| Compound | Case | Method | Remark | Result |
|---|---|---|---|---|
| an isolated pair of neutral Mn and Cs atoms | lowest electronic state found, head-on collision, by centre-of-mass energy | scalar-relativistic MP2 | not checked against measurements; less sure, as one determinant describes the pair poorly; far from CCSD(T), as second order isn't enough | minimum interatomic separation R_min in a collision at 10 eV 1.680 Å |
| neutral Ar atom interacting with a neutral Sn atom in vacuum | head-on approach along the lowest potential curve found, at the stated c.m. energy | scalar-relativistic CCSD(T) | not checked against measurements | minimum interatomic separation R_min in a collision at 1000 eV 0.593 Å; minimum interatomic separation R_min in a collision at 3000 eV 0.3995 Å |
| an isolated pair of neutral Li and Hf atoms | lowest electronic state found, head-on collision, by centre-of-mass energy | scalar-relativistic r2SCAN | not checked against measurements | minimum interatomic separation R_min in a collision at 300 eV 0.529 Å; minimum interatomic separation R_min in a collision at 1000 eV 0.3453 Å; minimum interatomic separation R_min in a collision at 3000 eV 0.2175 Å |
| neutral Mo atom interacting with a neutral Rh atom in vacuum | head-on approach along the lowest potential curve found, at the stated c.m. energy | scalar-relativistic MP2 | not checked against measurements; far from CCSD(T), as second order isn't enough | minimum interatomic separation R_min in a collision at 3 eV 1.579 Å; minimum interatomic separation R_min in a collision at 10 eV 1.481 Å; minimum interatomic separation R_min in a collision at 30 eV 1.331 Å |
| neutral Ru atom interacting with a neutral Sb atom in vacuum | head-on approach along the lowest potential curve found, at the stated c.m. energy | scalar-relativistic PBE0 | not checked against measurements | minimum interatomic separation R_min in a collision at 1000 eV 0.708 Å; minimum interatomic separation R_min in a collision at 3000 eV 0.511 Å |
| an isolated pair of neutral V and Cu atoms | lowest electronic state found, head-on collision, by centre-of-mass energy | scalar-relativistic PBE0 | not checked against measurements | minimum interatomic separation R_min in a collision at 1000 eV 0.518 Å; minimum interatomic separation R_min in a collision at 3000 eV 0.3593 Å |
| neutral F atom interacting with a neutral La atom in vacuum | head-on approach along the lowest potential curve found, at the stated c.m. energy | scalar-relativistic MP2 | not checked against measurements | minimum interatomic separation R_min in a collision at 1 eV 1.455 Å; minimum interatomic separation R_min in a collision at 3 eV 1.412 Å; minimum interatomic separation R_min in a collision at 10 eV 1.304 Å; minimum interatomic separation R_min in a collision at 30 eV 1.141 Å; minimum interatomic separation R_min in a collision at 100 eV 0.929 Å; minimum interatomic separation R_min in a collision at 300 eV 0.723 Å |
| neutral He atom interacting with a neutral Li atom in vacuum | head-on approach along the lowest potential curve found, at the stated c.m. energy | scalar-relativistic PBE0 | not checked against measurements | minimum interatomic separation R_min in a collision at 1 eV 1.290 Å; minimum interatomic separation R_min in a collision at 3 eV 1.026 Å; minimum interatomic separation R_min in a collision at 10 eV 0.769 Å; minimum interatomic separation R_min in a collision at 30 eV 0.540 Å; minimum interatomic separation R_min in a collision at 100 eV 0.3027 Å; minimum interatomic separation R_min in a collision at 300 eV 0.1511 Å |
| neutral S atom interacting with a neutral K atom in vacuum | head-on approach along the lowest potential curve found, at the stated c.m. energy | scalar-relativistic Hartree-Fock | not checked against measurements | minimum interatomic separation R_min in a collision at 1 eV 2.044 Å; minimum interatomic separation R_min in a collision at 3 eV 1.898 Å; minimum interatomic separation R_min in a collision at 10 eV 1.602 Å; minimum interatomic separation R_min in a collision at 30 eV 1.262 Å; minimum interatomic separation R_min in a collision at 100 eV 0.971 Å; minimum interatomic separation R_min in a collision at 300 eV 0.699 Å |
| neutral Mn atom interacting with a neutral Pb atom in vacuum | head-on approach along the lowest potential curve found, at the stated c.m. energy | scalar-relativistic LDA | not checked against measurements | minimum interatomic separation R_min in a collision at 300 eV 0.892 Å; minimum interatomic separation R_min in a collision at 1000 eV 0.657 Å; minimum interatomic separation R_min in a collision at 3000 eV 0.4768 Å |
| neutral B atom interacting with a neutral Ar atom in vacuum | head-on approach along the lowest potential curve found, at the stated c.m. energy | scalar-relativistic LDA | not checked against measurements | minimum interatomic separation R_min in a collision at 1000 eV 0.2946 Å; minimum interatomic separation R_min in a collision at 3000 eV 0.1668 Å |
| an isolated pair of neutral Cr and Ta atoms | lowest electronic state found, head-on collision, by centre-of-mass energy | scalar-relativistic CCSD(T) | not checked against measurements; lacks spin-orbit coupling, which matters here | minimum interatomic separation R_min in a collision at 30 eV 1.242 Å; minimum interatomic separation R_min in a collision at 100 eV 1.031 Å |